SnGe in R3m, +2% isotropic strain within the (0001) plane / GGA-PBEsol / a-axis lattice constant 4.398 Å / unit-cell parameter c 53.06 Å / crystallographic density D_x 5.363 g/cm3 / average nearest-neighbor distance ⟨d_NN⟩ 2.623 Å / shortest Sn–neighbor distance in the first coordination shell 2.650 Å / d_max from Sn to its first coordination shell 2.827 Å
ZrTi3Si4 in Cc, -0.75% biaxial strain in the (001) plane / GGA-PBE / a-axis lattice constant 7.317 Å / unit-cell parameter b 13.25 Å / unit-cell parameter c 6.290 Å / crystallographic density D_x 4.649 g/cm3 / average nearest-neighbor distance ⟨d_NN⟩ 2.492 Å / shortest Ti–neighbor distance in the first coordination shell 2.559 Å